DFT results

Crystal & Space group & Theory & Direction-averaged hole mass mh (harmonic mean) [m₀] & Voigt–Reuss–Hill shear modulus [GPa] & Modulus of elasticity (Hill average) [GPa] & Voigt-Reuss-Hill Poisson ratio ν_VRH \\
\hline
Sn3MgO4 & Pmm2, #25 & LDA & 0.618 & 21.51 & 54.20 & 0.260 \\